Simulation summary

When the gas-phase reaction RuCl2(CO)3 → RuCl(CO)3 + Cl is calculated with a collision-limit estimate on ωB97M-V//PBE0-D3(BJ) with Lindemann falloff (remark: not checked against measurements), the upper-limit log10 k (k in s⁻¹) at 300 °C with 100 Pa of N2 as bath gas is -8.6.
When the gas-phase reaction Al(C2H5)2(hfac) → Al(C2H5)2 + hfac (hfac: hexafluoroacetylacetonate) is calculated with a collision-limit estimate on PBE0-D3(BJ) with Lindemann falloff (remark: not checked against measurements), the upper-limit log10 k (k in s⁻¹) at 300 °C with 100 Pa of N2 as bath gas is -29.8.